Calculated properties

Formula; Space group; Case; Method; Remark; Mobility of electrons along the normal to the strained plane at T = 300 K [cm²/Vs]; Directionally averaged hole mobility at 300 K [cm²/Vs]; Mean μ_p within the strained plane at T = 300 K [cm²/Vs]; out-of-plane hole mobility at 300 K (normal to the strain plane) [cm²/Vs]
B₂AsSb; P4̄m2, tetragonal; under biaxial strain of +3% in the (100) plane; PBEsol on HSE06 bands + SOC; doubtful; 337.1; 2795; 1606; 5174